First-principles data

Ge3Si3N8 (Pm) | PBE | ΔEf: -0.54 eV atom⁻¹
HoNiCu5 (Pnma) | PBE | V/N: 14.1 A^3/atom